Simulation summary

| Crystal | Functional | Remark | Formation energy taking CH$_{4}$(g), NH$_{3}$(g) and H$_{2}$(g) as reference states [eV] |
|---|---|---|---|
| adsorbed CH2CNC on Ru(10-15) | rev-vdW-DF2 | this method missed its lab check | 3.25 |